DFT-r2SCAN run on Ti4InAlC2 [P-6m2] finished: mean atomic volume = 14.5 Å^3/atom